DFT results

We ran transition-state theory on rev-vdW-DF2//r2SCAN+rVV10 on the reaction CoCp(CO)2 → Co(CO)2* + C5H5* (CoCp(CO)2 = dicarbonyl(cyclopentadienyl)cobalt) on amorphous HfO2 with 6.7 OH per 100 Å² of surface (1.19 nm² surface unit cell, gas-phase pressure of 10 Pa) (remark: this method missed its lab check on sticking probabilities; a lower path may exist; one patch of a glass that a learned potential made; the product can fall back, so it assumes a further step that takes 1 s; the saddle may be that of another motion; with estimated vibrations) and found that its log10 of the net rate per site in s⁻¹, ignoring competing reactions (150 °C) is -23.0, its log10 of the net rate per site in s⁻¹, ignoring competing reactions (250 °C) is -21.3, its log10 of the net rate per site in s⁻¹, ignoring competing reactions (350 °C) is -20.1 and its log10 of the net rate per site in s⁻¹, ignoring competing reactions (450 °C) is -19.2.